[optB88-vdW//rev-vdW-DF2] the reaction AlH3(N(CH3)3)* → AlH2(N(CH3)3)* + H* on Al-terminated RuAl(100) precovered with 2.5 Me-amd per nm², 1.61 nm² cell, Me-amd: N,N'-dimethylacetamidinate (remark: the same calculation in rev-vdW-DF2 missed its lab check on clean surfaces' barriers; the clean surface's cell may differ in width): energy of the transition state less that on the clean surface, both relative to the gas = 0.34 eV
[rev-vdW-DF2//r2SCAN+rVV10] initially unpassivated InP(110) with oxygen adsorbed to an areal density of 0.7 atoms/nm², removal of one surface atom as PO(g), 1.47 nm² surface cell (remark: not checked against measurements; an upper bound; this coverage is unstable against its neighbours, or a lower structure was missed): removal energy (at the easiest site found, with any ligands taken from the surface) = 2.94 eV
[PBEsol ΔSCF on r2SCAN+rVV10 geometries] bare monoclinic HfO2(001), surface Hf atom (bonded to 6 O, and to O of the adsorbate; 1.2 Å below the adsorbate-free surface's top heavy atom) beside intact adsorbed RuO4, coverage 0.95 per nm² (remark: its lab check passed, but had no case like this; the surface is metastable, as it has a lower form; a bond of the surface opens; less sure for a transition metal in a compound): core-level Hf 4f7/2 binding-energy shift (relative to the substrate's own line) = -0.13 eV
[PBEsol on r2SCAN geometries] RhAl (rhodium aluminide) (#221), Ru diffusion via vacancies, starting from Ru_Al + V_Al, lowest-energy pair with Ru moved to the Rh site (remark: not checked against measurements; the host rearranges differently round the pair and the lone vacancy): solute-vacancy binding energy (positive if they attract) = 0.44 eV
[harmonic transition-state theory on RPBE//rev-vdW-DF2] the reaction CH2CH* → C2H2* + H* on Si/Ti-terminated C54-TiSi2(131) (axes a < b < c): log10 of the forward rate constant in s⁻¹ (200 °C) = 5.4, log10 of the forward rate constant in s⁻¹ (300 °C) = 6.7, log10 of the forward rate constant in s⁻¹ (400 °C) = 7.6, log10 of the backward rate constant in s⁻¹ (300 °C, per site at unit coverages) = 7.6
[r2SCAN+rVV10 on rescaled rev-vdW-DF2 geometries] Sc in place of one Ti atom 4.0 Å below the Al-terminated Al3Ti(110) surface (remark: the same calculation in rev-vdW-DF2 missed its lab check on pure metals): substitution energy (Sc taken from solid Sc, Ti returned to solid Ti) = 0.27 eV
[HSE06] O interstitial near the amorphous HfO₂/amorphous InGaZnO₄ interface, 3.2 Å into the amorphous HfO2 from interface 2, bonded to 1 Hf + 1 O at charge +2, bonded to 1 Ga + 2 In + 1 Zn at charge -2, Fermi level at the VBM of amorphous InGaZnO4, against O2 molecules (remark: one site in one model; the defect moves or rebonds away from this site; its depth differs with its charge; not checked against measurements): formation energy (charge -1) = 3.51 eV
[r2SCAN+rVV10] dimerized Si(100)-(2×1) with one terminal Si-H bond per dimer atom, etch step (*Si)2(*SiH)SiH + Br(g) → (*Si)2(*SiH)Si• + HBr(g) (Br• taking H), 1.18 nm² surface cell (remark: the saddle may be that of another motion): change in the cell's outward dipole (at the transition state, from the surface before the step) = -0.28 e Å, Hirshfeld charge of the reacting Si atom (at the transition state) = 0.05 e, Hirshfeld charge of the reacting H atom (at the transition state) = -0.01 e, Hirshfeld charge of the reacting Br atom (at the transition state) = -0.11 e
[r2SCAN] amorphous In-Ga-O with In:Ga = 1:5, O atom (bonded to 2 In and 1 Ga; 2.74 Å from the defect) at an O vacancy holding two H (charge 0; as two H on metals; the missing O was bonded to 1 In and 2 Ga; nearest metals Ga at 1.6 Å, Ga at 2.1 Å, In at 2.4 Å, Ga at 3.2 Å and Ga at 3.6 Å) (remark: not checked against measurements; a learned potential made the glass; with the core hole its sign may differ): initial-state O 1s binding-energy shift (relative to its element's mean in the defect-free film) = -0.38 eV, initial-state O 1s binding-energy shift (relative to the same atom without the defect) = -0.08 eV
[r2SCAN+rVV10] initially bare NbN(100), after replacing 10.3 N per nm² by 3 F each, 0.78 nm² surface cell (remark: a rebuilt layer, which a real surface needn't reach; the slab may be too thin): work function = 6.23 eV, change in work function from the unmodified surface = 3.05 eV
[HSE06] MgO (Fm-3m), Ga on Mg's site next to Na on Mg's site, in its lowest form at each charge (remark: not checked against measurements): change in formation energy at a hydrostatic volume change of -1.5% (charge 0) = 53 meV, change in formation energy at a hydrostatic volume change of +1.5% (charge 0) = -53 meV, change in formation energy at -2% biaxial strain in the (001) plane in the most favourable orientation (charge 0) = 87 meV, change in formation energy at +2% biaxial strain in the (001) plane in the most favourable orientation (charge 0) = -99 meV, change in formation energy at -1% strain under uniaxial stress along [110] in the most favourable orientation (charge 0) = 13 meV, change in formation energy at +1% strain under uniaxial stress along [110] in the most favourable orientation (charge 0) = -28 meV
[LAK on r2SCAN geometries] amorphous Ga-Zn-O with Ga:Zn = 1:5, Ga atom (bonded to 4 O; 2.92 Å from the defect) at interstitial H (charge -1; as a hydroxyl; nearest metals Zn at 2.3 Å, Zn at 2.3 Å, Zn at 2.4 Å, Zn at 2.6 Å and Zn at 2.9 Å) (remark: such values missed their lab check; a learned potential made the glass; it may ionize in a larger cell; metals trap two of the electrons, and in HSE06 such forms are almost never as stable as charge +1; includes a lasting rearrangement of the glass): quadrupole coupling C_Q of ⁷¹Ga = 13.5 MHz